DFT results

crystal	symmetry	system	method	result
ZrGe4SiN8	I-4	-	DFT (PBEsol)	volume 11.7 Å3/atom
thallium fluoride	P6₃/mmc	-	M05-2X	calculated E_gap 6.13 eV
Mo₃WTe₈	Imm2	(010) biaxial strain, ε = +1.5%	MS2	harmonic mean of the directional hole effective masses 1.295 m_0
WMo₃Se₃Te₅	P3m1	(0001) biaxial strain, ε = +3%	rev-vdW-DF2	(0001) out-of-plane strain -1.538 %
WCo₇	Fm3̄m	-	MACE-MPA-0 (machine-learned potential)	volume 11.4 Å3/atom
BaBi₂HfO₆	R3	-	DFT (PBEsol)	formation enthalpy -2.28 eV/atom
Ba2MnB2O6	C2/m	spins ferromagnetic	DFT (PBEsol)	volume 12.8 Å3/atom
Hf₅Pt₄Au	P4/mmm	constrained to the Ti₅Pt₄Au lattice	DFT (PBEsol)	mean density of states in a window of roughly ±0.2 eV centred on EF 0.664 states/eV per atom; G_Hill 117.3 GPa; Hill Young's modulus EH 315.0 GPa; stiffness matrix element C11 459.1 GPa; stiffness matrix element C12 216.9 GPa; stiffness matrix element C13 290.9 GPa